First-principles data

formula  space group  functional  mean distance d_avg of the 4 nearest atoms from the C site [Å]
CSi5  P2/c  r2SCAN meta-GGA  1.968